Calculated properties

non-crystalline In-Zn oxide of metal composition In:Zn = 1:3, Zn atom (bonded to 4 O; 2.74 Å from the defect) at interstitial H (charge -1; as H on metal; nearest metals Zn at 1.6 Å, Zn at 2.4 Å, Zn at 2.4 Å, Zn at 2.7 Å and Zn at 3.2 Å) by LAK on r2SCAN geometries (remark: such values missed their lab check; a learned potential made the glass; usually not the lowest form at this charge; includes a lasting rearrangement of the glass) => nuclear quadrupole coupling constant C_Q of ⁶⁷Zn 22.0 MHz
amorphous In-Ga-Zn-O (In:Ga:Zn = 1:3:6), Zn atom (bonded to 4 O; 3.47 Å from the defect) at an O vacancy holding one H (charge +1; as H on metal; the missing O was bonded to 1 Ga and 3 Zn; nearest metals Zn at 1.7 Å, Zn at 2.1 Å, Ga at 2.7 Å, Zn at 2.7 Å and Ga at 3.5 Å) by LAK on r2SCAN geometries (remark: such values missed their lab check; a learned potential made the glass) => nuclear quadrupole coupling constant C_Q of ⁶⁷Zn 18.8 MHz
amorphous Ga-Zn oxide (Ga:Zn = 1:2), Zn atom (bonded to 5 O; 3.29 Å from the defect) at an O vacancy holding one H (charge +1; as H on metal; the missing O was bonded to 1 Ga and 2 Zn; nearest metals Ga at 1.7 Å, Zn at 1.9 Å, Zn at 3.3 Å, Zn at 3.3 Å and Ga at 3.3 Å) by HSE06 on r2SCAN geometries (remark: such values missed their lab check; a learned potential made the glass) => nuclear quadrupole coupling constant C_Q of ⁶⁷Zn -18.7 MHz
amorphous Ga-Zn oxide (Ga:Zn = 1:5), Zn atom (bonded to 4 O; 3.42 Å from the defect) at an O vacancy (charge +2; the missing O was bonded to 4 Zn; nearest metals Zn at 2.1 Å, Zn at 2.6 Å, Zn at 2.7 Å, Zn at 2.8 Å and Zn at 3.4 Å) by HSE06 on r2SCAN geometries (remark: such values missed their lab check; a learned potential made the glass; the sign means little, as η is near 1) => nuclear quadrupole coupling constant C_Q of ⁶⁷Zn 19.9 MHz
non-crystalline Ga-Zn oxide of metal composition Ga:Zn = 1:1, Zn atom (bonded to 4 O; 2.59 Å from the defect) at interstitial H (charge -1; as a hydroxyl; nearest metals Ga at 2.5 Å, Ga at 2.6 Å, Zn at 2.6 Å, Zn at 2.9 Å and Zn at 3.4 Å) by r2SCAN meta-GGA (remark: such values missed their lab check; a learned potential made the glass; metals trap two of the electrons; includes a lasting rearrangement of the glass; the sign means little, as η is near 1) => nuclear quadrupole coupling constant C_Q of ⁶⁷Zn -25.7 MHz, η$_Q$ 0.91
amorphous In-Ga-Zn-O (In:Ga:Zn = 5:1:3), Zn atom (bonded to 4 O at 1.96 to 2.00 Å), quenched, defect-free, sample ID 6 by LAK on r2SCAN geometries (remark: such values missed their lab check; a learned potential made the glass) => nuclear quadrupole coupling constant C_Q of ⁶⁷Zn 31.6 MHz
non-crystalline In-Zn oxide of metal composition In:Zn = 1:5, Zn atom (with a share of the trapped electrons; neighbours O at 1.96, 2.02 and 2.04 Å; nearest metal In at 2.55 Å; 2.52 Å from the defect) at an O vacancy holding one H (charge -1; as H on metal; the missing O was bonded to 4 Zn; nearest metals Zn at 1.9 Å, Zn at 1.9 Å, Zn at 2.0 Å, Zn at 2.5 Å and In at 3.0 Å) by r2SCAN meta-GGA (remark: such values missed their lab check; a learned potential made the glass; it may ionize in a larger cell; metals trap two of the electrons, and in HSE06 such forms are almost never as stable as charge +1) => nuclear quadrupole coupling constant C_Q of ⁶⁷Zn -17.9 MHz, η$_Q$ 0.56
amorphous In-Ga-Zn-O (In:Ga:Zn = 1:1:4), Zn atom (with a share of the trapped electrons; neighbours O at 1.95, 2.00 and 2.09 Å; nearest metal Zn at 2.59 Å; 4.69 Å from the defect) at interstitial H (charge -1; as a hydroxyl; nearest metals Zn at 2.3 Å, Zn at 2.5 Å, Zn at 2.5 Å, Zn at 2.6 Å and Ga at 2.9 Å) by LAK on r2SCAN geometries (remark: such values missed their lab check; a learned potential made the glass; it may ionize in a larger cell; metals trap two of the electrons, and in HSE06 such forms are almost never as stable as charge +1; includes a lasting rearrangement of the glass) => nuclear quadrupole coupling constant C_Q of ⁶⁷Zn 20.7 MHz, η$_Q$ 0.74
non-crystalline In-Zn oxide of metal composition In:Zn = 1:1, Zn atom (bonded to 4 O; 3.44 Å from the defect) at interstitial H (charge -1; as a hydroxyl; nearest metals Zn at 2.5 Å, Zn at 2.6 Å, Zn at 2.7 Å, In at 2.9 Å and Zn at 3.2 Å) by HSE06 on r2SCAN geometries (remark: such values missed their lab check; a learned potential made the glass; it may ionize in a larger cell; metals trap two of the electrons, and in HSE06 such forms are almost never as stable as charge +1) => nuclear quadrupole coupling constant C_Q of ⁶⁷Zn 14.3 MHz
amorphous In-Ga-Zn-O (In:Ga:Zn = 2:1:3), Zn atom (neighbours O at 1.96, 2.04, 2.04 and 2.05 Å; nearest metal In at 3.07 Å; 2.5 Å from the defect) at interstitial H (charge +1; as a hydroxyl; nearest metals Zn at 2.5 Å, Zn at 2.5 Å, Zn at 2.6 Å, In at 2.7 Å and In at 3.2 Å) by HSE06 on r2SCAN geometries (remark: such values missed their lab check; a learned potential made the glass; includes a lasting rearrangement of the glass) => nuclear quadrupole coupling constant C_Q of ⁶⁷Zn -15.9 MHz, η$_Q$ 0.52
amorphous Ga-Zn oxide (Ga:Zn = 5:1), Zn atom (bonded to 4 O; to 5 O without the defect; 3.60 Å from the defect) at an O vacancy with one H 2.0 Å away (charge -1; as H on metal; the missing O was bonded to 3 Ga; the metals nearest to the vacant site are Ga at 1.2 Å, Ga at 1.5 Å, Ga at 2.9 Å, Ga at 3.3 Å and Ga at 3.5 Å) by r2SCAN meta-GGA (remark: such values missed their lab check; a learned potential made the glass; metals trap two of the electrons; includes a lasting rearrangement of the glass) => nuclear quadrupole coupling constant C_Q of ⁶⁷Zn 24.8 MHz, η$_Q$ 0.58
non-crystalline In-Zn oxide of metal composition In:Zn = 1:2, Zn atom (neighbours O at 1.96, 1.96 and 2.03 Å; H at 1.62 Å; nearest metal In at 2.80 Å; 1.62 Å from the defect) at an O vacancy holding one H (charge -1; as H on metal; the missing O was bonded to 2 In and 2 Zn; nearest metals In at 1.9 Å, Zn at 2.1 Å, Zn at 2.1 Å, In at 2.2 Å and Zn at 3.5 Å) by LAK on r2SCAN geometries (remark: such values missed their lab check; a learned potential made the glass; it may ionize in a larger cell; metals trap two of the electrons, and in HSE06 such forms are almost never as stable as charge +1; the sign means little, as η is near 1) => nuclear quadrupole coupling constant C_Q of ⁶⁷Zn -17.7 MHz, η$_Q$ 1
non-crystalline In-Zn oxide of metal composition In:Zn = 5:1, Zn atom (bonded to 4 O at 1.94 to 2.06 Å), quenched, defect-free, sample ID 6 by LAK on r2SCAN geometries (remark: such values missed their lab check; a learned potential made the glass) => nuclear quadrupole coupling constant C_Q of ⁶⁷Zn 11.9 MHz
non-crystalline In-Zn oxide of metal composition In:Zn = 2:1, Zn atom (bonded to 4 O at 1.94 to 2.01 Å), quenched, defect-free, sample ID 3 by r2SCAN with semicore states (remark: such values missed their lab check; a learned potential made the glass) => nuclear quadrupole coupling constant C_Q of ⁶⁷Zn 7.4 MHz
amorphous In-Ga-Zn-O (In:Ga:Zn = 1:1:2), Zn atom (bonded to 4 O; 3.60 Å from the defect) at an O vacancy (charge +2; the missing O was bonded to 1 Ga and 3 Zn; nearest metals Zn at 2.1 Å, Zn at 2.3 Å, Ga at 2.9 Å, Zn at 2.9 Å and Zn at 3.4 Å) by HSE06 on r2SCAN geometries (remark: such values missed their lab check; a learned potential made the glass) => nuclear quadrupole coupling constant C_Q of ⁶⁷Zn 24.9 MHz
amorphous In-Ga-Zn oxide (In:Ga:Zn = 1:4:1), Zn atom (bonded to 5 O; to 4 O without the defect; 2.57 Å from the defect) at an O vacancy holding one H (charge -1; as H on metal; the missing O was bonded to 2 Ga; nearest metals Ga at 1.9 Å, Ga at 2.3 Å, Zn at 2.6 Å, Ga at 2.9 Å and Zn at 3.0 Å) by HSE06 on r2SCAN geometries (remark: such values missed their lab check; a learned potential made the glass; metals trap two of the electrons, and in HSE06 such forms are almost never as stable as charge +1) => nuclear quadrupole coupling constant C_Q of ⁶⁷Zn 23.7 MHz
amorphous In-Ga-Zn oxide (In:Ga:Zn = 2:3:1), Zn atom (bonded to 4 O; to 5 O without the defect; 2.34 Å from the defect) at an O vacancy holding one H (charge +1; as H on metal; the missing O was bonded to 2 In, 1 Ga and 1 Zn; nearest metals Ga at 2.1 Å, In at 2.2 Å, Zn at 2.3 Å, In at 2.9 Å and Ga at 3.5 Å) by LAK on r2SCAN geometries (remark: such values missed their lab check; a learned potential made the glass) => nuclear quadrupole coupling constant C_Q of ⁶⁷Zn 26.6 MHz
amorphous In-Ga-Zn-O (In:Ga:Zn = 5:1:6), Zn atom (bonded to 4 O; 3.17 Å from the defect) at an O vacancy (charge +2; the missing O was bonded to 2 In and 2 Zn; nearest metals In at 2.2 Å, Zn at 2.5 Å, Zn at 2.5 Å, Zn at 2.9 Å and Zn at 3.2 Å) by LAK on r2SCAN geometries (remark: such values missed their lab check; a learned potential made the glass; includes a lasting rearrangement of the glass) => nuclear quadrupole coupling constant C_Q of ⁶⁷Zn 22.8 MHz
amorphous In-Ga-Zn oxide (In:Ga:Zn = 2:1:2), Zn atom (bonded to 5 O; 4.00 Å from the defect) at an O vacancy holding one H (charge -1; as H on metal; the missing O was bonded to 1 In, 1 Ga and 1 Zn; nearest metals Ga at 1.8 Å, Zn at 1.9 Å, Zn at 2.5 Å, In at 2.7 Å and Ga at 3.6 Å) by LAK on r2SCAN geometries (remark: such values missed their lab check; a learned potential made the glass; it may ionize in a larger cell; metals trap two of the electrons, and in HSE06 such forms are almost never as stable as charge +1) => nuclear quadrupole coupling constant C_Q of ⁶⁷Zn 17.0 MHz
amorphous InGaZnO$_4$ with a low mass density of 4.75 g cm⁻³, Zn atom (bonded to 4 O; 2.49 Å from the defect) at an O vacancy (charge 0; the missing O was bonded to 2 In and 1 Ga; nearest metals In at 1.5 Å, Ga at 1.7 Å, Zn at 2.5 Å, In at 2.7 Å and Ga at 3.0 Å) by HSE06 on r2SCAN geometries (remark: such values missed their lab check; a learned potential made the glass; includes a lasting rearrangement of the glass; the sign means little, as η is near 1) => nuclear quadrupole coupling constant C_Q of ⁶⁷Zn -16.3 MHz
amorphous In-Ga-Zn oxide (In:Ga:Zn = 10:1:1), Zn atom (neighbours O at 1.91, 2.02 and 2.03 Å; H at 1.54 Å; nearest metal Ga at 3.04 Å; 1.54 Å from the defect) at an O vacancy with one H 3.3 Å away (charge -1; as H on metal; the missing O was bonded to 2 Ga and 1 Zn; the metals nearest to the vacant site are Ga at 1.6 Å, In at 2.0 Å, Ga at 2.2 Å, Zn at 3.3 Å and In at 3.7 Å) by LAK on r2SCAN geometries (remark: such values missed their lab check; a learned potential made the glass; it may ionize in a larger cell; metals trap two of the electrons, and in HSE06 such forms are almost never as stable as charge +1; includes a lasting rearrangement of the glass) => nuclear quadrupole coupling constant C_Q of ⁶⁷Zn 29.1 MHz, η$_Q$ 0.51
amorphous In-Ga-Zn-O (In:Ga:Zn = 1:2:1), Zn atom (bonded to 4 O; 2.70 Å from the defect) at an O vacancy holding one H (charge -1; as H on metal; the missing O was bonded to 1 In and 2 Ga; nearest metals Ga at 1.9 Å, In at 2.0 Å, Ga at 2.5 Å, Zn at 2.7 Å and In at 3.1 Å) by r2SCAN meta-GGA (remark: such values missed their lab check; a learned potential made the glass; metals trap two of the electrons, and in HSE06 such forms are almost never as stable as charge +1; includes a lasting rearrangement of the glass) => nuclear quadrupole coupling constant C_Q of ⁶⁷Zn 13.0 MHz, η$_Q$ 0.66
amorphous In-Ga-Zn oxide (In:Ga:Zn = 3:1:1), Zn atom (bonded to 4 O at 1.87 to 2.06 Å), defect-free, quenched sample 5 by r2SCAN with semicore states (remark: such values missed their lab check; a learned potential made the glass) => nuclear quadrupole coupling constant C_Q of ⁶⁷Zn 31.2 MHz